Computed values

## Au₆CdAg in Cmmm
r2SCAN+D3(BJ)-ATM results
mean atomic volume: 17.6 A^3/atom